Within r2SCAN, Dy$_5$Ni$_2$Sb (space group I4/mcm) is found to have a volume-normalized absorption cross section of a small nanosphere in water (400–700 nm) of 20 μm²/μm³ and a volume-normalized absorption cross section of a small nanosphere in water (700–1350 nm) of 5.8 μm²/μm³.
Within r2SCAN, Y$_6$C$_2$Te$_3$S (space group C2/m) is found to have a volume-normalized absorption cross section of a small nanosphere in water (400–700 nm) of 11 μm²/μm³ and a volume-normalized absorption cross section of a small nanosphere in water (700–1350 nm) of 9.1 μm²/μm³.
Within r2SCAN, La$_8$AuZn$_2$ (space group C2/m) is found to have a volume-normalized absorption cross section of a small nanosphere in water (400–700 nm) of 17 μm²/μm³ and a volume-normalized absorption cross section of a small nanosphere in water (700–1350 nm) of 3.7 μm²/μm³.
Within r2SCAN+rVV10, Sr$_2$Au$_3$ZnSb$_4$ (space group P$\bar{4}$m2) is found to have a volume-normalized absorption cross section of a small nanosphere in water (400–700 nm) of 15 μm²/μm³ and a volume-normalized absorption cross section of a small nanosphere in water (700–1350 nm) of 6.9 μm²/μm³.
Ag$_2$InTeSe$_4$ (space group I$\bar{4}$m2) was studied in r2SCAN, where its volume-normalized absorption cross section of a small nanosphere in water (400–700 nm) equals 21 μm²/μm³ and its volume-normalized absorption cross section of a small nanosphere in water (700–1350 nm) equals 5.5 μm²/μm³.
Hf$_3$Zr$_3$AlSb$_2$ (space group P$\bar{6}$2m) was studied in r2SCAN, where its volume-normalized absorption cross section of a small nanosphere in water (400–700 nm) equals 15 μm²/μm³ and its volume-normalized absorption cross section of a small nanosphere in water (700–1350 nm) equals 3.7 μm²/μm³.
Within r2SCAN, Y$_2$Ir$_2$Zn (space group C2/c) is found to have a volume-normalized absorption cross section of a small nanosphere in water (400–700 nm) of 14 μm²/μm³ and a volume-normalized absorption cross section of a small nanosphere in water (700–1350 nm) of 5.0 μm²/μm³.
Nb$_{11}$W (space group Immm) was studied in r2SCAN, where its volume-normalized absorption cross section of a small nanosphere in water (400–700 nm) equals 12 μm²/μm³ and its volume-normalized absorption cross section of a small nanosphere in water (700–1350 nm) equals 4.6 μm²/μm³.